1. tetragonal Tc3Ni9Ga3Al (P4/mmm, #123): r2SCAN minimum site-exchange energy of two unlike atoms -0.39 eV
2. orthorhombic CdPuO4 (Cmmm, #65): r2SCAN shear modulus μ 43 GPa, Young's modulus (Y) 115 GPa
3. tetragonal Pd3Ge (I4/mcm, #140), (101) face: RPBE surface energy σ 0.99 J m-2
4. hexagonal Cd7Ga (P-6m2, #187), face: (0 0 1): PBEsol area-weighted mean surface energy from the Wulff construction 0.47 J m-2, flatness of the minimum-surface-energy crystal shape 1.23, elongation of the equilibrium crystal shape 1, formation energy of a 5-nanometer particle 0.111 eV atom⁻¹
5. monoclinic PdSbO4 (P21/c, #14), non-spin-polarized: r2SCAN enthalpy of formation -1.03 eV atom⁻¹
6. Cd3SeS2 (Fdd2): G0W0 with spin-orbit coupling computed E_g 2.05 eV
7. tetragonal MnNi2 (I41/amd, #141): r2SCAN (remark: the magnetic order is undecided) largest site-resolved magnetic moment 3.56 μ_B, spontaneous magnetization 1.65 T, unsigned degree of spin polarisation at E_F 35 %, energy by which FM order is favored over the best competing order 2 meV per magnetic atom
8. K2Sn2Se5 (C2/c): HSE06 computed E_g 1.68 eV
9. tetragonal Hg2Cd2ZnTe5 (I-4m2, #119), Kr_{i}: r2SCAN+rVV10 effective volume of one added krypton atom 110.1 Å^3, M_tot(host cell + one Kr atom) − M_tot(host cell) 0.00 μ_B
10. rhombohedral CaMnTi2O6 (R3, #146): r2SCAN+U enthalpy of formation -3.12 eV atom⁻¹
11. monoclinic lanthanum stannate (C2/m, #12): r2SCAN+rVV10 computed E_g 3.27 eV; vs measured: La2Sn2O7 (pyrochlore, Fd-3m): band gap 4.3 eV
12. orthorhombic BaTe2O6 (Cmcm, #63): HSE06+D3 magnetic moment 0.00 Bohr magnetons per atom
13. rhombohedral ZnMnTi2O6 (R3, #146): HSE06 enthalpy of formation -2.64 eV atom⁻¹
14. triclinic SrCaCo(PO4)2 (P-1, #2): r2SCAN+U theoretical density 3.81 g/cm^3, energy above the convex hull of competing phases 18 meV per atom
15. orthorhombic Sr2PaO4 (Pbam, #55): r2SCAN+rVV10 theoretical density 6.82 g/cm^3, energy above the convex hull of competing phases -8 meV per atom, energy of cohesion 6.60 eV atom⁻¹
16. cubic In4Sb3As (P-43m, #215), Zn_{In}: the study of a defect (r2SCAN+rVV10, against HSE06's band edges) defect formation energy at mid-gap under the most favorable growth conditions 0.28 eV
17. orthorhombic SrSc2Pt3 (Pnma, #62): r2SCAN enthalpy of formation -1.07 eV atom⁻¹
18. tetragonal Mo8BrF47 (I4mm, #107), (211) face: r2SCAN+rVV10 surface energy σ 0.02 J m-2
19. tetragonal AgHg2AlS4 (I-42m, #121): HSE06 V/N 23.6 Å3/atom
20. Ag2PbGeSe4 (I222): r2SCAN+rVV10 theoretical density 6.79 g/cm^3, energy above the convex hull of competing phases 21 meV per atom, energy of cohesion 3.36 eV atom⁻¹
21. rhombohedral BeHf6N4 (R-3m, #166): r2SCAN shear modulus μ 121 GPa, Young's modulus (Y) 300 GPa
22. rhombohedral MgAl2Se4 (R-3m, #166): r2SCAN+rVV10 magnetic moment 0.00 Bohr magnetons per atom
23. triclinic CoIn3Al8Sb12 (P1, #1): r2SCAN+rVV10 shear modulus μ 23 GPa, Young's modulus (Y) 60 GPa
24. tetragonal Cd4Te2SeS (I-42m, #121): r2SCAN+rVV10 enthalpy of formation -0.61 eV atom⁻¹